Calculated properties

| compound | system | method | average C–O bond length over 3 bonds to the defect C [Å] |
|---|---|---|---|
| corundum (Al$_{2}$O$_{3}$) | $\mathrm{Ga_{Al}}$-$\mathrm{C_{Al}}$ pair, charge +3, C1 symmetry | PBEsol at r²SCAN's lattice | 1.300 |